First-principles data

Formula & Space group & System & Theory & Remark & Result \\
\hline
the reaction Rh(EtCp)(chd)* + O* → Rh(cyclo[CH2CHCHCHCHCH])(EtCp)* + OH* on Rh(111) precovered with 7.6 O per nm² & - & 1.57 nm² cell, chd: 1,3-cyclohexadiene & optB88-vdW//rev-vdW-DF2 & the same calculation in rev-vdW-DF2 missed its lab check on clean surfaces' barriers; the layer has a lower arrangement that the search missed; the search may have missed a lower arrangement of the layer; it binds differently on the clean surface; the clean surface's cell may differ in width & E$_{TS}$(covered) − E$_{TS}$(clean), both relative to the gas phase 0.35 eV \\
tungsten & Im$\bar{3}$m & randomly placed Ta atoms on W sites, 6.0 for every 100 atomic sites of the perfect crystal & GGA-PBEsol & - & theoretical density 19.5 g/cc; volumetric strain with respect to the ideal crystal with an equal number of sites (error bar of at least 0.5 percentage points) 0.5 % \\
B1 magnesia & - & substitutional Ga impurity at the Mg site next to a substitutional Ga impurity at the Mg site (GaMg–GaMg), charge -1, spin 1/2, about C2h symmetry, nucleus: Mg with 6 O at 2.01 to 2.12 Å, 4.24 Å from the atom with the most spin, mean of 4 alike & HSE & this charge is never the stable one; the isotropic part lacks core polarization & isotropic hyperfine constant a(²⁵Mg) -2.46 MHz; anisotropic ²⁵Mg hyperfine coupling constant b (A∥ = a + 2b) -0.22 MHz \\
zircon-type ZrSiO$_4$ & - & substitutional N impurity at the O site next to a substitutional P impurity at the Si site (NO–PSi), charge +1, spin 1/2, about Cs symmetry, nucleus: Zr with 7 O at 2.09 to 2.30 Å and 1 N at 2.26 Å, 2.26 Å from the atom with the most spin & DD-PBE0 on HSE06 geometries & - & quadrupolar coupling constant of ⁹¹Zr -18.1 MHz; N↑ − N↓ in the atom's Voronoi cell -0.006 electrons \\